argutite (GeO₂), Hᵢ, charge +1
functional: hybrid DFT (HSE06)
nearest-neighbor H–O distance: 0.99 Å
bond-stretching force constant k between H and its nearest O neighbor: 39.1 eV/Å²
distance between H and its 2nd closest neighboring O atom: 1.94 Å
H–O stretching force constant for the 2nd nearest O atom: -2.0 eV/Å²
interatomic distance r(H–O) to the 3rd through 4th closest O atoms: 2.13 Å
radial force constant per pair for the 3rd to 4th shortest H–O distances: -0.5 eV/Å²